Simulation summary

CaMg$_{4}$Ag(100) surface (Pmma, #51), terminated by a half-occupied layer of Mg over Mg and CaMgAg / r²SCAN / outward shift δz of outer Mg atoms with respect to mid-slab: -0.12 angstrom
β-Nb$_{2}$C(10$\bar{1}$1) surface (P$\bar{3}$1m, #162), terminated by Nb over Nb and C / r²SCAN / outward shift δz of outer Nb atoms with respect to mid-slab: -0.21 angstrom
LaMgNiSn$_{2}$(100) surface (P4/nmm, #129), terminated by LaMgNiSn$_{2}$ over LaMgNiSn$_{2}$ / r²SCAN / outward shift δz of outer La atoms with respect to mid-slab: -0.21 angstrom / outward shift δz of outer Mg atoms with respect to mid-slab: 0.06 angstrom / outward shift δz of outer Ni atoms with respect to mid-slab: -0.18 angstrom / outward shift δz of outer Sn atoms with respect to mid-slab: 0.14 angstrom
Ni7Si8 (P2/m), (100) surface, ending in half a plane of Ni over Ni and Si / r²SCAN / outward shift δz of outer Ni atoms with respect to mid-slab: -0.15 angstrom
(H$_{3}$O)$_{2}$ZrF$_{6}$(11$\bar{2}$) surface (C2/c, #15), terminated by F over F, H and F / r2SCAN+rVV10 / outward shift δz of outer F atoms with respect to mid-slab: -0.76 angstrom
Ba$_{2}$PdO$_{2}$F$_{2}$(101) surface (I4/mmm, #139), terminated by a half-occupied layer of PdO over F / r²SCAN / outward shift δz of outer Pd atoms with respect to mid-slab: -0.26 angstrom / outward shift δz of outer O atoms with respect to mid-slab: -0.02 angstrom
Sb$_{4}$S$_{3}$(0001) surface (R$\bar{3}$m, #166), terminated by S over Sb / r2SCAN+rVV10 / outward shift δz of outer S atoms with respect to mid-slab: 0.00 angstrom
Zr$_{3}$Pd$_{4}$(14$\bar{5}$0) surface (R$\bar{3}$, #148), terminated by Pd over Zr / r²SCAN / outward shift δz of outer Pd atoms with respect to mid-slab: -0.28 angstrom
δ-Ti$_{3}$Hg(111) surface (Pm$\bar{3}$m, #221), terminated by Ti$_{3}$Hg over Ti$_{3}$Hg / r²SCAN / outward shift δz of outer Ti atoms with respect to mid-slab: -0.06 angstrom / outward shift δz of outer Hg atoms with respect to mid-slab: 0.02 angstrom
La2O2Se (P-3m1), (10-10) surface, ending in half a plane of Se over LaO / r²SCAN / outward shift δz of outer Se atoms with respect to mid-slab: 0.07 angstrom
Li$_{3}$NbO$_{4}$(100) surface (I$\bar{4}$3m, #217), terminated by Li$_{3}$O$_{3}$ over NbO / r²SCAN / outward shift δz of outer O atoms with respect to mid-slab: 0.06 angstrom
β-CrPO4 (Cmcm), (001) surface, ending in half a plane of Cr over O / r2SCAN+U / outward shift δz of outer Cr atoms with respect to mid-slab: -0.39 angstrom